DFT results

[r2SCAN] silver niobium oxide (AgNb2O6) [P21/c, #14]: elastic shear modulus = 46 GPa, modulus of elasticity in tension = 121 GPa
[r2SCAN+rVV10] KSiTe2 [P-421c, #114]: elastic shear modulus = 5 GPa, modulus of elasticity in tension = 13 GPa
[r2SCAN] ordered Zr0.8Ti0.2C [C2/m, #12]: elastic shear modulus = 170 GPa, modulus of elasticity in tension = 410 GPa
[r2SCAN] hafnium vanadium silicide (Hf2VSi2) [P4/mbm, #127]: elastic shear modulus = 111 GPa, modulus of elasticity in tension = 270 GPa
[r2SCAN] double perovskite MoCaBa2O6: elastic shear modulus = 68 GPa, modulus of elasticity in tension = 173 GPa
[r2SCAN+rVV10] AgSr3AsTe2 [P63/mmc, #194]: elastic shear modulus = 28 GPa, modulus of elasticity in tension = 69 GPa
[r2SCAN] Mg2Pd4InSn [R-3m]: elastic shear modulus = 40 GPa, modulus of elasticity in tension = 108 GPa
[r2SCAN] Ta-Co compound Ta3Co16 [P63/m, #176]: elastic shear modulus = 74 GPa, modulus of elasticity in tension = 199 GPa